rev-vdW-DF2 gives an ordered monolayer of the aminosilane C6H17NSi (O-H* + R-SiMe2(NMe2) → O-SiMe2R* + HNMe2, R = ethyl) on hydroxylated α-Al2O3(0001) (15.3 bridging OH/nm²) (2.56 molecules per nm², 2 per cell) an average number of bonds between adsorbate and surface, Nb of 1 per molecule and a bond length ⟨r(Si_mol–O_surf)⟩ of 1.67 angstrom.
rev-vdW-DF2 gives an ordered monolayer of the phosphonic acid C7H9O3P (R-PO(OH)2 → RPO3H* + H*, R = benzyl, H* on a surface anion) on bare Cu2O(111) (4.84 molecules per nm², 3 per cell) (remark: a non-stoichiometric surface may be more stable; not every molecule is bonded to the surface; protons moved, so the layer isn't quite the equation's product; includes a rearrangement of the surface) an average number of bonds between adsorbate and surface, Nb of 0.67 per molecule and a bond length ⟨r(O_mol–Cu_surf)⟩ of 1.88 angstrom.